Simulation summary

Compound, Symmetry, Functional, Energy separation ΔE to the next valence band [eV]
Ba4AlSbO8, Cmmm, DFT-r2SCAN, 0.00
Se2F, "P1, triclinic", r²SCAN+rVV10, 1.39
PdSe2Br6, P-1, r²SCAN+rVV10, 0.03
Zn2WMoN4, P-6m2, DFT-r2SCAN, 1.05
SrAg2GeS4, "I222, orthorhombic", DFT-r2SCAN, 1.74
C14H14N2O2S, P-1, r²SCAN+rVV10, 0.03
K3I2Br, "Immm, orthorhombic", r²SCAN+rVV10, 0.03
Ba2La2O5, Pnma, DFT-r2SCAN, 0.00
Sr5Sn2P6, Pbam, r²SCAN+rVV10, 0.00
KPtAtO6, "P312, trigonal", DFT-r2SCAN, 0.00
C16H10HgN4O2, "P-1, triclinic", r²SCAN+rVV10, 0.05
Ra2BiI, "R-3m, rhombohedral", r²SCAN+rVV10, 0.00
NaMgAsO4, "Pnma, orthorhombic", DFT-r2SCAN, 0.00
C10H17N3PbS2, "P-1, triclinic", r²SCAN+rVV10, 0.05
C20H24Br2N8O6S2, "P-1, triclinic", r²SCAN+rVV10, 0.31
CsAsP2O8, "R-3, rhombohedral", DFT-r2SCAN, 0.00
Cs3Au2Br11, P21/c, r²SCAN+rVV10, 0.00
Ag3Br5, "P-1, triclinic", r²SCAN+rVV10, 0.37
C9H11Br2NO5, "P-1, triclinic", r²SCAN+rVV10, 0.04
Fr2NaNdBr6, "Fm-3m, cubic", r²SCAN+rVV10, 0.00
DyHCl2, "P63/mmc, hexagonal", r²SCAN+rVV10, 0.25
CaLa2HfO6, "P21/c, monoclinic", DFT-r2SCAN, 0.00
Pr6MoO12, R-3, DFT-r2SCAN, 0.00
C8H6BrCl3O, P-1, r²SCAN+rVV10, 0.01